First-principles data

With harmonic transition-state theory on RPBE//rev-vdW-DF2, we obtain for the reaction Si2Cl6* → 2 SiCl3* on Ni-terminated δ-Ni2Si(100) (axes b < a < c) precovered with 22.9 Ni per nm² (1.05 nm² cell) (remark: the path may rise further; only an estimate, as no saddle converged; may be too fast, as any rise to the separated fragments isn't counted; further bonds break past the saddle; the reactant is unbound in this method, so this means little) a log10(k1/s⁻¹), forward step, T = 200 °C of 10.7, a log10(k1/s⁻¹), forward step, T = 300 °C of 10.9 and a log10(k1/s⁻¹), forward step, T = 400 °C of 11.1. Calculations on MoO2Br2* + Zn* → MoO2Br* + ZnBr* on Mo(110) (14.3 Zn/nm² precoverage) (1.12 nm² cell) with harmonic transition-state theory on rev-vdW-DF2 (remark: this method missed its lab check on clean surfaces' barriers; may be too fast, as any rise to the separated fragments isn't counted) yield a common logarithm of the rate constant of the forward reaction in s⁻¹ per site, at 200 °C and unit coverages of 13.0, a common logarithm of the rate constant of the forward reaction in s⁻¹ per site, at 300 °C and unit coverages of 13.1 and a common logarithm of the rate constant of the forward reaction in s⁻¹ per site, at 400 °C and unit coverages of 13.1. Calculations on the reaction IrCp(CO)2* → IrCp(CO)* + CO* on Ir(100) with harmonic transition-state theory on rev-vdW-DF2 (remark: this method missed its lab check on barriers; an adsorbate's ring lies on the surface, and has nearly left its metal; it probably has a faster way to split; no saddle, as the path falls straight to the products) yield a log10(k1/s⁻¹), forward step, T = 200 °C of 11.6, a log10(k1/s⁻¹), forward step, T = 300 °C of 11.8, a log10(k1/s⁻¹), forward step, T = 400 °C of 12.0 and a common logarithm of the rate constant of the back reaction in s⁻¹ per site, at 300 °C and unit coverages of 7.7. Calculations on loss of the cyclic CCHCHCHCH ligand from adsorbed Pt(cyclo-CCHCHCHCH) to the Pt(111) surface, leaving Pt* with harmonic transition-state theory on r2SCAN+rVV10//rev-vdW-DF2 (remark: the same calculation in rev-vdW-DF2 missed its lab check on barriers; an adsorbate's ring lies on the surface, and has nearly left its metal; the saddle has no imaginary mode on a rigid slab) yield a log10(k1/s⁻¹), forward step, T = 200 °C of 2.8, a log10(k1/s⁻¹), forward step, T = 300 °C of 4.6 and a log10(k1/s⁻¹), forward step, T = 400 °C of 5.9. With harmonic transition-state theory on rev-vdW-DF2, we obtain for Ni(CH2CHCH2)* + H* → Ni* + CH3CHCH2* on Ni(111) (remark: this method missed its lab check on barriers; the saddle is only one stage's, and another may be higher; DFT didn't follow the whole path) a common logarithm of the rate constant of the forward reaction in s⁻¹ per site, at 200 °C and unit coverages of 4.4, a common logarithm of the rate constant of the forward reaction in s⁻¹ per site, at 300 °C and unit coverages of 5.8, a common logarithm of the rate constant of the forward reaction in s⁻¹ per site, at 400 °C and unit coverages of 6.8 and a common logarithm of the rate constant of the back reaction in s⁻¹ per site, at 300 °C and unit coverages of 10.1. Calculations on dissociation of adsorbed cyclo[CH(SiI2)CHCHCHCH] into adsorbed cyclo[CH(SiI)CHCHCHCH] and adsorbed I on the Si-terminated ZrSi2(021) slab (axis convention c < a < b) with harmonic transition-state theory on optB88-vdW//rev-vdW-DF2 (remark: the same calculation in rev-vdW-DF2 missed its lab check on barriers; the saddle is mainly another motion than the bond's breaking) yield a log10(k1/s⁻¹), forward step, T = 200 °C of 11.6, a log10(k1/s⁻¹), forward step, T = 300 °C of 11.8, a log10(k1/s⁻¹), forward step, T = 400 °C of 12.0 and a common logarithm of the rate constant of the back reaction in s⁻¹ per site, at 300 °C and unit coverages of 3.9. With harmonic transition-state theory on optB88-vdW//rev-vdW-DF2, we obtain for the reaction Ti(CH3)2Cp2* + H* → Ti(CH3)2(Cp)* + CpH* on Si/Ti-terminated Ti5Si3(0001) (remark: the same calculation in rev-vdW-DF2 missed its lab check on barriers; the program warned about an electronic state; a much lower path may exist; only an estimate, as no saddle converged) a common logarithm of the rate constant of the forward reaction in s⁻¹ per site, at 200 °C and unit coverages of -7.4, a common logarithm of the rate constant of the forward reaction in s⁻¹ per site, at 300 °C and unit coverages of -3.9, a common logarithm of the rate constant of the forward reaction in s⁻¹ per site, at 400 °C and unit coverages of -1.4 and a common logarithm of the rate constant of the back reaction in s⁻¹ per site, at 300 °C and unit coverages of -11.1. With harmonic transition-state theory on r2SCAN+rVV10//rev-vdW-DF2, we obtain for SiBr2Cl* → SiBrCl* + Br* on the Sc/Si-terminated ScSi(010) surface (lattice constants c < a < b) (remark: the same calculation in rev-vdW-DF2 missed its lab check on barriers; the saddle has no imaginary mode on a rigid slab; the barrier may be too low, as DFT didn't follow the whole path) a log10(k1/s⁻¹), forward step, T = 200 °C of 12.1, a log10(k1/s⁻¹), forward step, T = 300 °C of 12.2, a log10(k1/s⁻¹), forward step, T = 400 °C of 12.2 and a common logarithm of the rate constant of the back reaction in s⁻¹ per site, at 300 °C and unit coverages of 0.3. With harmonic transition-state theory on RPBE//rev-vdW-DF2, we obtain for the dissociation of adsorbed CH3NCHC(CH2)O into adsorbed CH3NCH and CH2CO on Ni/Si-terminated NiSi(010) (lattice parameters b < a < c) a log10(k1/s⁻¹), forward step, T = 200 °C of 1.4, a log10(k1/s⁻¹), forward step, T = 300 °C of 3.5, a log10(k1/s⁻¹), forward step, T = 400 °C of 5.0 and a common logarithm of the rate constant of the back reaction in s⁻¹ per site, at 300 °C and unit coverages of 1.7. With harmonic transition-state theory on r2SCAN+rVV10//rev-vdW-DF2, we obtain for the reaction Ni(dmap)* + H* → Ni* + Hdmap* on Al-terminated Ni2Al3(10-11) (Hdmap: 1-dimethylamino-2-propanol, dmap: 1-dimethylamino-2-propoxide) (remark: the same calculation in rev-vdW-DF2 missed its lab check on barriers; the saddle is only one stage's, and another may be higher; DFT didn't follow the whole path) a common logarithm of the rate constant of the forward reaction in s⁻¹ per site, at 200 °C and unit coverages of -10.7, a common logarithm of the rate constant of the forward reaction in s⁻¹ per site, at 300 °C and unit coverages of -6.5, a common logarithm of the rate constant of the forward reaction in s⁻¹ per site, at 400 °C and unit coverages of -3.5 and a common logarithm of the rate constant of the back reaction in s⁻¹ per site, at 300 °C and unit coverages of 13.1. With harmonic transition-state theory on optB88-vdW//rev-vdW-DF2, we obtain for the reaction SiH(CH3)3* → SiH(CH3)2* + CH3* on Ru(0001) precovered with 3.1 Me-amd per nm² (1.59 nm² cell, Me-amd: N,N'-dimethylacetamidinate) (remark: the same calculation in rev-vdW-DF2 missed its lab check on clean surfaces' barriers; the barrier may be too high, as the path starts above the reactants' lowest state; the barrier may be too low, as DFT didn't follow the whole path; may be too fast, as any rise to the separated fragments isn't counted) a log10(k1/s⁻¹), forward step, T = 200 °C of -13.5, a log10(k1/s⁻¹), forward step, T = 300 °C of -9.0, a log10(k1/s⁻¹), forward step, T = 400 °C of -5.8 and a log10 of the probability of reaction per impinging gas molecule at 300 °C, provided the layer does not block it of -20.3. Calculations on SiH3N(CH3)2* → SiH2N(CH3)2* + H* on I-precovered, Si-terminated tetragonal MoSi2(112) (5.6 I/nm²) (1.24 nm² cell) with harmonic transition-state theory on rev-vdW-DF2 (remark: this method missed its lab check on clean surfaces' barriers; the surface itself rearranges; the layer rearranges into a higher form than its reference, and a lower one may exist; the search may have missed a lower arrangement of the layer; may be too fast, as any rise to the separated fragments isn't counted) yield a log10(k1/s⁻¹), forward step, T = 200 °C of 7.6, a log10(k1/s⁻¹), forward step, T = 300 °C of 8.4 and a log10(k1/s⁻¹), forward step, T = 400 °C of 9.0.